Computed values

Crystal & Space group & experiment & Theory & Result \\
\hline
LaAg & Pm-3m & - & DFT (LDA) & volumetric mass density 8.05 g cm⁻³; signed distance to the hull of all other phases (positive above) 18 meV/atom; density of states at the Fermi level 1.02 per eV per atom \\
NaErTi2O6 & Pmc21 & - & DFT-r2SCAN & volumetric mass density 5.81 g cm⁻³; signed distance to the hull of all other phases (positive above) -33 meV/atom \\
InBiTe2 & R3m, no. 160 & - & r2SCAN+rVV10 & volumetric mass density 7.03 g cm⁻³; signed distance to the hull of all other phases (positive above) 90 meV/atom; E_coh per atom 2.79 eV/atom; density of states at the Fermi level 0.01 per eV per atom \\
Co4SmB & P6/mmm, no. 191 & - & DFT-r2SCAN & volumetric mass density 8.76 g cm⁻³; signed distance to the hull of all other phases (positive above) 60 meV/atom; density of states at the Fermi level 0.53 per eV per atom \\
Bi2Th & P4/nmm, no. 129 & - & r2SCAN+rVV10 & volumetric mass density 11.34 g cm⁻³; signed distance to the hull of all other phases (positive above) -56 meV/atom; E_coh per atom 4.51 eV/atom; density of states at the Fermi level 0.35 per eV per atom \\
SnPtSr & Pnma, no. 62 & - & DFT-r2SCAN & volumetric mass density 9.11 g cm⁻³; signed distance to the hull of all other phases (positive above) -36 meV/atom; E_coh per atom 4.49 eV/atom; density of states at the Fermi level 0.38 per eV per atom \\
CoCu3Ga6 & P3m1 & - & revTPSS & volumetric mass density 7.82 g cm⁻³; density of states at the Fermi level 0.25 per eV per atom \\
Zr2NaS4 & R-3m, no. 166 & - & DFT-r2SCAN & volumetric mass density 3.69 g cm⁻³; signed distance to the hull of all other phases (positive above) 30 meV/atom; E_coh per atom 5.23 eV/atom; density of states at the Fermi level 0.42 per eV per atom \\
lithium nickel dioxide & C2/m, no. 12 & LiNiO2 (R-3m): density 4.8 g/cm³ & r2SCAN+U+rVV10 & volumetric mass density 4.90 g cm⁻³ \\
Ba24Sr7MgO32 & R3m & - & r2SCAN0 & volumetric mass density 5.73 g cm⁻³; signed distance to the hull of all other phases (positive above) 58 meV/atom \\
AgSi26C27 & F-43m, no. 216 & - & DFT-r2SCAN & volumetric mass density 3.41 g cm⁻³; signed distance to the hull of all other phases (positive above) 114 meV/atom; E_coh per atom 6.28 eV/atom \\
ordered MgTe0.0625S0.9375 & I-43m, no. 217 & - & r2SCANh & volumetric mass density 2.23 g cm⁻³; signed distance to the hull of all other phases (positive above) 42 meV/atom \\
Cs2TaNiSe4 & C2/c & - & r2SCAN+rVV10 & volumetric mass density 5.22 g cm⁻³; signed distance to the hull of all other phases (positive above) 9 meV/atom; E_coh per atom 4.32 eV/atom \\
Sn6Fe6Zr & P6/mmm, no. 191 & - & DFT-r2SCAN & volumetric mass density 8.50 g cm⁻³; signed distance to the hull of all other phases (positive above) 59 meV/atom; E_coh per atom 4.14 eV/atom; density of states at the Fermi level 0.23 per eV per atom \\
Cu2Rh & P-3m1, no. 164 & - & DFT-r2SCAN & volumetric mass density 10.25 g cm⁻³; signed distance to the hull of all other phases (positive above) 34 meV/atom; E_coh per atom 4.38 eV/atom; density of states at the Fermi level 0.54 per eV per atom \\
Ni27CrSi26 & Pm-3m, no. 221 & - & DFT-r2SCAN & volumetric mass density 6.64 g cm⁻³; signed distance to the hull of all other phases (positive above) 213 meV/atom; E_coh per atom 4.90 eV/atom; density of states at the Fermi level 0.24 per eV per atom \\
Nb2TaTe6 & C2/m, no. 12 & - & optB86b-vdW & volumetric mass density 7.97 g cm⁻³; signed distance to the hull of all other phases (positive above) 7 meV/atom; density of states at the Fermi level 0.37 per eV per atom \\
GdIr3B2 & P6/mmm & - & DFT-r2SCAN & volumetric mass density 15.55 g cm⁻³; signed distance to the hull of all other phases (positive above) 15 meV/atom; E_coh per atom 7.00 eV/atom; density of states at the Fermi level 0.36 per eV per atom \\
pyrochlore iridate Y2Ir2O7 & - & - & DFT-r2SCAN & volumetric mass density 8.52 g cm⁻³; signed distance to the hull of all other phases (positive above) -26 meV/atom; E_coh per atom 6.14 eV/atom; density of states at the Fermi level 0.24 per eV per atom \\
calcite-type indium(III) borate & - & - & DFT-r2SCAN & volumetric mass density 5.50 g cm⁻³; signed distance to the hull of all other phases (positive above) -90 meV/atom; E_coh per atom 5.71 eV/atom \\
Dy2MgTiO6 & P21/c & - & r2SCAN0 & volumetric mass density 7.41 g cm⁻³; signed distance to the hull of all other phases (positive above) -7 meV/atom \\
ordered Zr0.5Ti1.5As & I4mm, no. 107 & - & DFT-r2SCAN & volumetric mass density 6.31 g cm⁻³; signed distance to the hull of all other phases (positive above) 20 meV/atom; E_coh per atom 5.25 eV/atom; density of states at the Fermi level 0.51 per eV per atom \\
double perovskite ReBa2NaO6 & - & - & r2SCAN+rVV10 & volumetric mass density 6.84 g cm⁻³; signed distance to the hull of all other phases (positive above) -108 meV/atom; E_coh per atom 5.64 eV/atom \\
Ga2BeTe4 & I-4, no. 82 & - & r2SCAN+rVV10 & volumetric mass density 5.52 g cm⁻³; signed distance to the hull of all other phases (positive above) -8 meV/atom; E_coh per atom 3.26 eV/atom \\
FeCoLa2Sr2O8 & Pm, no. 6 & - & r2SCAN+U & volumetric mass density 6.18 g cm⁻³; signed distance to the hull of all other phases (positive above) 20 meV/atom \\
SnTl3Cs & Cmcm, no. 63 & - & DFT-r2SCAN & volumetric mass density 7.91 g cm⁻³; signed distance to the hull of all other phases (positive above) 19 meV/atom; E_coh per atom 2.18 eV/atom; density of states at the Fermi level 0.40 per eV per atom \\
Zr2Cu2Al & Cmmm & - & DFT-r2SCAN & volumetric mass density 6.63 g cm⁻³; signed distance to the hull of all other phases (positive above) 33 meV/atom; E_coh per atom 4.87 eV/atom; density of states at the Fermi level 0.71 per eV per atom \\
PtLa4Si5O18 & P1, no. 1 & - & DFT-r2SCAN & volumetric mass density 4.96 g cm⁻³; signed distance to the hull of all other phases (positive above) 142 meV/atom; E_coh per atom 6.42 eV/atom \\
NiGe53 & F-43m, no. 216 & - & DFT-r2SCAN & volumetric mass density 5.30 g cm⁻³; signed distance to the hull of all other phases (positive above) 30 meV/atom; E_coh per atom 3.87 eV/atom; density of states at the Fermi level 0.05 per eV per atom \\
Li2Ba4Cd3As6 & Cmcm & - & r2SCAN+rVV10 & volumetric mass density 5.60 g cm⁻³; signed distance to the hull of all other phases (positive above) -18 meV/atom; E_coh per atom 3.33 eV/atom \\
Ti6O & P-31m & - & DFT-r2SCAN & volumetric mass density 4.72 g cm⁻³; signed distance to the hull of all other phases (positive above) 12 meV/atom; E_coh per atom 5.30 eV/atom; density of states at the Fermi level 0.62 per eV per atom \\
CrZn7Cd24O32 & Cm, no. 8 & - & DFT-r2SCAN & volumetric mass density 6.40 g cm⁻³; signed distance to the hull of all other phases (positive above) 74 meV/atom; E_coh per atom 3.34 eV/atom; density of states at the Fermi level 0.05 per eV per atom \\